{"compound": "monoclinic HfO2", "space_group": "P21/c", "system": "In on Hf's site next to Sc on Hf's site, charge -1, spin 1/2, about C1 symmetry, nucleus: Hf with 7 O at 2.02 to 2.28 Å, 4.63 Å from the atom with the most spin", "method": "PBEsol on HSE06 geometries", "remark": "a lower, rearranged state exists", "integrated spin magnetization in the atom's Voronoi volume [electrons]": 0.002}
{"compound": "4H-SiC", "system": "nearest-neighbor Be_Si–Oᵢ pair, 4H polytype, charge -1, spin 1/2, on the quasi-cubic site of Si, about Cs symmetry, nucleus: Be with 1 O at 1.78 Å and 3 C at 1.82 to 1.92 Å, part of the defect, 2.47 Å from the atom with the most spin", "method": "HSE", "⁹Be Fermi contact parameter [MHz]": -1.21, "dipolar hyperfine coupling constant T of ⁹Be (A∥ = a_iso + 2T) [MHz]": -0.63, "⁹Be quadrupole coupling constant [MHz]": 1.39, "nuclear quadrupole coupling asymmetry η": 0.52, "integrated spin magnetization in the atom's Voronoi volume [electrons]": 0.004, "local s-channel spin population (PAW-sphere projection) [electrons]": 0.001}
{"compound": "hexagonal VN", "space_group": "P6̄m2", "system": "Crᵢ center", "method": "optB86b-vdW on r2SCAN geometries", "remark": "not checked against measurements", "dissolution energy of Cr, referenced to bulk Cr [eV]": 8.53}
{"compound": "cubic In₂O₃", "system": "Ru_In center, on the In site with 6 O neighbours at a mean 2.18 Å, net spin 3 μB at charge +2 and 2 μB at charge +1", "method": "r²SCAN", "remark": "such values missed their lab check", "structural relaxation energy of the q = +2 state from the atomic positions of the q = +1 state [eV]": 0.61, "Huang–Rhys factor for lattice relaxation after the charge-state change +1 → +2, evaluated in charge state +2": 12, "ħΩ (charge +2, +2/+1 configuration coordinate) [meV]": 43, "structural relaxation energy of the q = +1 state from the atomic positions of the q = +2 state [eV]": 0.60, "Huang–Rhys factor for lattice relaxation after the charge-state change +2 → +1, evaluated in charge state +1": 12, "ħΩ (charge +1, +2/+1 configuration coordinate) [meV]": 42}